First-principles data

r²SCAN on r²SCAN+rVV10 geometries run on F-terminated m-HfO2(-111) (18.3 F nm⁻²), surface Hf atom (bonded to 4 F and 4 O; 2.2 Å below the adsorbate-free surface's top heavy atom) beside intact adsorbed WF6, coverage 0.76 per nm² (remark: the surface is metastable, as it has a lower form; a bond of the surface opens) finished: Bader charge of Hf (ground state) = 2.73 e, Bader charge of Hf (with the core hole, counting its charge) = 2.93 e